Compound & Theory & Remark & Result \\
\hline
Li deposited on InGaAs₂ (110) & r2SCAN with HSE06 band edges & this method failed a lab check: a barrier's change between two contacts on one III–V crystal; this method failed a lab check: a barrier's change between two nitrides or other such compounds on Si or Ge & φBn -0.77 eV; φBp 1.29 eV \\
P6422 TaSi2(10-10) on P-43m Cu3TaSe4(110) & r2SCAN+rVV10 & this method failed a lab check: work of separation & ideal work of separation (W_sep) 1.57 J/m² \\
Zr2Rh on diamond(110) & r2SCAN with HSE06 band edges & this method failed its lab check & φBn 4.29 eV; φBp 1.01 eV \\
P63/mcm Ti5Si3(10-10) on P63/mmc AgCoO2(0001) & r2SCAN+rVV10 & this method failed a lab check: work of separation & ideal work of separation (W_sep) 2.92 J/m² \\
interface between CuAu (101) and MoO₂ (010) & r2SCAN+rVV10 & - & separation work 0.79 J/m²; work of adhesion (limited to the metal's work of cohesion) 0.79 J/m²; contact angle (CA) 116 deg; separation between the metal and substrate slabs 1.87 Å \\
Co₂MnSi (110) on top of YScO₃ (100) & r2SCAN+rVV10 & - & shortest nearest-neighbour distance across the interface 1.90 Å; interface dipole potential 1.21 eV \\
TiN(001) on CaZrO3(001) (orthorhombic perovskite structure) & r2SCAN+rVV10 & - & separation between the metal and substrate slabs 2.06 Å \\
junction between SrSn₀.₇₅Ti₀.₂₅O₃ and PbZrO₃ grown on Sr₀.₅Ca₀.₅Hf₀.₂₅Sn₀.₇₅O₃(001) & a dielectric-dependent hybrid+SOC & - & Ev(SrSn₀.₇₅Ti₀.₂₅O₃) - Ev(PbZrO₃) -1.238 eV; computed Eg(SrSn₀.₇₅Ti₀.₂₅O₃) 5.166 eV; computed Eg(PbZrO₃) 3.286 eV \\
interface between Cu (111) and K-terminated KMgF₃ (001) & r2SCAN+rVV10 & this method failed a lab check: a work of adhesion's change between two substrates & separation work 0.32 J/m²; work of adhesion (limited to the metal's work of cohesion) 0.32 J/m²; contact angle (CA) 146 deg \\
Mo₀.₂₅W₀.₇₅Te₂/GaSe vdW heterojunction & HSE06 with r2SCAN's spin-orbit shift & - & computed Eg(GaSe) 2.983 eV; computed Eg(Mo₀.₂₅W₀.₇₅Te₂) 1.223 eV \\
NbPt2 on AlGaSb2(001) & r2SCAN with HSE06 band edges & this method failed its lab check & φBn 0.54 eV; φBp 0.31 eV \\
TaO₂ (110) contact on Te (101̄0) & r2SCAN+rVV10 with HSE06 band edges & this method failed a lab check: a barrier's change between two metals on one substrate & φBn 0.48 eV; φBp -0.07 eV \\
PtSn₂ (111) on top of TaO₂ (100) & r2SCAN+rVV10 & - & ideal work of separation (W_sep) 0.64 J/m²; shortest nearest-neighbour distance across the interface 2.30 Å; ΔΦ (PtSn₂ relative to TaO₂) -0.27 eV \\
crystalline MoTaN2 on amorphous HfO2 & r2SCAN with HSE06 band edges & a learned potential made the glass; doubtful & φBp 3.298 eV \\
Ti with Pb in solid solution & r2SCAN meta-GGA & - & concentration coefficient of the stacking fault energy (SFE) -32.586 mJ/m² per at.%; stacking-fault formation energy per unit area in the pure metal 349.498 mJ/m²; volume change per dissolved impurity atom 6.013 Å^3 \\
Hf₂Te (100) on top of YPd₃ (111) & r2SCAN+rVV10 & - & ideal work of separation (W_sep) 2.41 J/m²; shortest nearest-neighbour distance across the interface 2.66 Å; ΔΦ (Hf₂Te relative to YPd₃) -0.10 eV \\
Zr₅Al₃C (101̄0) contact on HgCdTe₂ (100) [zincblende (110)] & r2SCAN+rVV10 with HSE06 band edges & this method failed a lab check: a barrier's change between two metals on one substrate & φBn -0.48 eV; φBp 0.91 eV \\
4H-SiC with an amorphous Ga₀.₆Ti₀.₄O₁.₄₆N₀.₁₆ overlayer & r2SCAN meta-GGA & a learned potential made the glass & dielectric film density 4.162 g/cc; electronic contribution to the insulator's dielectric constant 4.057 \\
Ag₂SeO₄ (001) on top of Ba₂BiSbO₆ (101̄1) & r2SCAN+rVV10 & - & ideal work of separation (W_sep) 0.93 J/m²; shortest nearest-neighbour distance across the interface 2.19 Å; interface dipole potential 2.45 eV \\
crystalline MoTaC₂–amorphous HfSiO₄ interface, interfacial oxygen 4.5 nm⁻² & r2SCAN with HSE06 band edges & a learned potential made the glass; doubtful & φBp 4.163 eV \\
LaOBr (001) on top of IrO₂ (110) & r2SCAN+rVV10 & this method missed its lab check & out-of-plane ε∞ of the film 4.27 \\
4H-SiC with an amorphous Si₀.₉Hf₀.₁O₂ overlayer & dielectric-dependent PBE0 & a learned potential made the glass & computed dielectric film band gap (Eg) 9.132 eV \\
ZrNCl/In2Se3-oct vdW heterojunction & HSE06 with r2SCAN's spin-orbit shift & - & computed Eg(In₂Se₃-oct) 1.504 eV; computed Eg(ZrNCl) 2.881 eV \\
GaN with an amorphous NbTaO₅ overlayer & r2SCAN with hybrid band edges & a learned potential made the glass & hole barrier height 1.21 eV \\